DFT results

Task: estimate the HSE06 result for orthorhombic MgZn2Te3 (Cmc21, orthorhombic).
Answer: calculated E_g 2.40 eV